First-principles data

## tetragonal SrCu2O2 in I41/amd
r²SCAN results
remark: doubtful: the result may have an error that comes from the set-up or the analysis
mean electron effective mass: 0.53 m_e

## trigonal lead borophosphate in P3221
LDA results
mean electron effective mass: 0.81 m_e

## orthorhombic titanium orthosilicate in Cmmm
MGGAC results
mean electron effective mass: 0.95 m_e

## trigonal Mo4SeTe7 in P3m1, -1.2% (0001) biaxial strain
rev-vdW-DF2 results
remark: doubtful: two programs disagree under rev-vdW-DF2
mean electron effective mass: 0.54 m_e

## rhombohedral Pb2Mg2S3Se in R3m
r²SCAN results
mean electron effective mass: 0.31 m_e

## rhombohedral Sc2InGaO6 in R3, +0.75% strain applied along the [11-20] axis
GGA-PBEsol results
mean electron effective mass: 0.42 m_e

## monoclinic C4H6 in C2/m, under biaxial strain of -2.25% in the (001) plane, other dimensions fixed
HSE06+D3(BJ) results
mean electron effective mass: 0.64 m_e

## cubic ZrMnIrGe in F-43m
GGA-PBEsol results
remark: doubtful
mean electron effective mass: 1.48 m_e

## trigonal Pb2CdI6 in P-31m
LDA results
mean electron effective mass: 0.46 m_e

## rhombohedral cesium tin fluoride in R3c
LAK results
mean electron effective mass: 0.69 m_e

## orthorhombic Na2SiSe3 in Cmc21, +0.5% (001) biaxial strain
r²SCAN results
remark: doubtful
mean electron effective mass: 0.34 m_e

## monoclinic Mg3WN4 in C2/m, +0.5% (001) biaxial strain
HSE results
mean electron effective mass: 1.21 m_e

## R-phase bismuth ferrite, +1% (11-20) biaxial strain
r²SCAN results
mean electron effective mass: 4.21 m_e

## triclinic C16H10ZnN4O2 in P-1, external pressure of 6 GPa
r²SCAN+D3(BJ) results
remark: doubtful: the cell isn't fully relaxed
mean electron effective mass: 4.44 m_e

## tetragonal CuZnHgBS4 in I-4, at the lattice parameters of CuZnHgBSe4
GGA-PBEsol results
remark: doubtful: the gap is so narrow that the bands may be inverted
mean electron effective mass: 0.07 m_e

## Pb2SnMgTe4 in R-3m
r²SCAN results
mean electron effective mass: 0.17 m_e